Computed values

| crystal | symmetry | functional | result |
|---|---|---|---|
| Cu2FeGeTe4 | I-42m | r²SCAN+rVV10 | net spin moment 0.00 Bohr magnetons per atom |
| BaBePuN3 | P21/m | r²SCAN | plutonium site moment 3.04 Bohr magnetons |
| Y2MnCuC | P4/mmm | r²SCAN | mean local plus induced spin moment per Mn atom 2.34 Bohr magnetons |
| Li3Pu2Br8 | P-1 | r²SCAN+rVV10 | plutonium site moment 5.17 Bohr magnetons |
| LaSbO3 | R3m | r²SCAN | stiffness matrix element C11 124 GPa; stiffness matrix element C12 91.2 GPa; stiffness matrix element C13 35.6 GPa; stiffness matrix element C33 32.0 GPa; stiffness matrix element C44 12.0 GPa; stiffness matrix element C14 3.4 GPa |
| SrAu8Al4 | I4/mmm | r²SCAN | first-neighbor distance r(Au–Al) 2.69 Å; first-neighbor distance r(Sr–Au) 3.03 Å |
| WMo2 | Cmcm | r²SCAN | unscreened free-electron (Drude) plasma energy 7.65 eV; unscreened plasma energy (minimum over polarisation directions) 7.58 eV; position of the lowest plasmon resonance 15.29 eV; opaque-surface solar absorptance α_sol 35 %; daylight transmittance of a 10 nm film 15 %; hyperbolic window width 0.00 eV |
| La5CuZn4 | P4/mmm | r²SCAN | La 5d contribution to N(EF) in states per eV per La atom 1.40; La 4f contribution to N(EF) in states per eV per La atom 0.13; Cu 3d contribution to N(EF) in states per eV per Cu atom 0.16; Zn 3d contribution to N(EF) in states per eV per Zn atom 0.019 |